Ru5Rh (P-3m1), +1.2% biaxial strain parallel to (0001) by AM05 → DOS within ~0.4 eV of E_F 0.905 states/eV per atom, strain energy per atom 8.448 meV atom⁻¹, avg. in-plane stress (+ = tension) 7.983 GPa
SnSi4C5 (P3m1) by PET-OMat-S (machine-learned potential) → elastic tensor component C44 130.1 GPa, ν_VRH 0.172, H_V (empirical estimate) 22.70 GPa, longitudinal wave speed c_L in a polycrystal 9.543 km/s, v_t (polycrystal) 6.006 km/s, Debye characteristic temperature from elastic data 869.5 K
Cu2CrP2O8 (P-1) by PBE+U → largest on-site spin moment 3.720 μB
LaSc2N3 (P-3m1) by PET-OMAD-S (machine-learned potential) → volume per atom 13.2 Å^3/atom
Al2AsSb (C222), uniaxial strain ε = -1.5% along [100] by PET-OMat-S (machine-learned potential) → volume per atom 26.5 Å^3/atom
La3TiO6 (P-62m) by SCAN → DOS within ~0.2 eV of E_F 0.398 states/eV per atom, spin polarisation in the vicinity of the Fermi level 80.25 %, largest on-site spin moment 0.505 μB
TiMoGe2 (P-6m2), +1.6% biaxial strain parallel to (0001) by DFT-r2SCAN → volume per atom 16.1 Å^3/atom
LiCO2 (P21/c) by DFT (LDA) → calculated VBM–CBM gap 3.24 eV
PtAu (P4/mmm), -1% biaxial strain parallel to (110) by DFT-PBE → volume per atom 16.7 Å^3/atom
WMoSe3Te (P3m1), -2.25% uniaxial strain along [11-20], other dimensions held by GW (G0W0@PBE) (remark: doubtful) → calculated direct band gap 1.341 eV
Zn2PdAl (F-43m) by DFT-PBEsol → lowest optical-branch frequency at the BZ center (negative for an imaginary mode) 111.9 cm-1
zinc-blende aluminum phosphide by PW91 → calculated direct band gap 3.125 eV; vs measured: smallest direct gap 3.62 eV (zincblende, 300 K, excitonic gap, photoluminescence)
Pb3Sn2S2Se3 (R-3m), +2% biaxial strain parallel to (10-10) by DFT-PBE → volume per atom 28.6 Å^3/atom
TiSiC2 (P3m1), +2% biaxial strain parallel to (0001) by DFT-PBEsol → m_e* 0.84 mₑ
Li2MnCoAs2 (P-4m2), -0.8% uniaxial strain along [100] by DFT-PBE (remark: doubtful) → c-axis length 6.249 Å, ρ 5.126 g/cm3, average nearest-neighbor distance 2.492 Å, minimum first-shell distance around Li 2.687 Å, longest Li–X distance (X = first-shell neighbor) 2.837 Å, avg. transverse strain ε_T 0.204 %
Mg3Zn4O7 (Cm), ordered Cm structure with 52% unlike-atom pairs by DFT-r2SCAN → ρ 4.476 g/cm3, average nearest-neighbor distance 1.967 Å, lattice parameter a 13.96 Å, unit cell dimension b 3.235 Å, c-axis length 7.885 Å, lattice parameter β (conventional cell) 111.6 deg